DFT results

According to LDA, a (100)-oriented BaZnAsF surface [P4/nmm, No. 129] (4.2 Å thin film) has a valence band maximum below the vacuum level of 4.13 eV.

At the SevenNet-l3i5 (machine-learned potential) level, a (100)-oriented Ag2NiSn surface [Pmn21, No. 31] (9.1 Å thin film) shows a surface energy σ of 0.77 J/m^2.

At the GGA-PBEsol level, a neutral tantalum-on-hafnium antisite defect (Ta_Hf) in Hf4TaC5 [I4/m, No. 87] (cell size N_atoms = 30) shows a density of states within about 0.4 eV of the Fermi energy of 0.205 states/eV per atom.

At the revPBE level, the (100) surface of BaFe2PAs [I4mm] (3.8 Å film) (remark: doubtful: so small a gap may close between the k-points) shows a calculated Eg of 0.04 eV.

According to revTPSS, the (001) surface of TiGe2O6 [C2] (11.7 Å film) (remark: doubtful: it includes the strain energy of another functional's geometry) has a surface energy σ of 0.36 J/m^2.

At the GGA-PBEsol level, the (11-20) surface of RhCo [R-3m] (5.2 Å film) shows a calculated Eg of 0.00 eV.

At the GGA-PBE level, In2AlPAs2 [P3m1] shows an elastic stiffness coefficient c13 of 31.01 GPa, an elastic stiffness coefficient c33 of 115.5 GPa, an elastic stiffness coefficient c44 of 28.12 GPa, a polycrystalline Poisson's ratio ν (Hill average) of 0.270, an empirically predicted hardness HV of 4.810 GPa and a longitudinal acoustic velocity (polycrystalline average) of 4.689 km s⁻¹.

At the PET-MAD-S 1.6+D3(BJ) (machine-learned potential) level, Cd2ZnTe3 [C2] shows a VRH shear modulus G of 15.87 GPa, a Young's modulus E in the Hill approximation of 42.36 GPa, a polycrystalline Poisson's ratio ν (Hill average) of 0.335, a longitudinal acoustic velocity (polycrystalline average) of 3.322 km s⁻¹, a transverse elastic wave velocity in the polycrystal of 1.655 km s⁻¹ and a ΘD (elastic) of 173.9 K.

According to HSEsol, a (11-20)-oriented ordered Hg0.5Zn0.5S surface [P3m1, No. 156] (3.9 Å thin film) has a valence band maximum below the vacuum level of 6.77 eV.

According to HSE06@PBE, a (110)-oriented InGa2N3 surface [Cmc21, No. 36] (9.9 Å thin film) has an E_vac − E_CBM of 4.12 eV.

According to LDA, ordered Ge0.5Si0.5O2 [Cmmm, No. 65] has a calculated widest gap in the density of states around EF of 3.166 eV and a calculated energy gap between occupied and unoccupied states of 3.166 eV.

At the MACE-MPA-0+D3(BJ) (machine-learned potential) level, a neutral Si vacancy in stishovite (SiO2) [P42/mnm] (48-atom cell, O-rich) shows a formation energy E_f of 5.57 eV.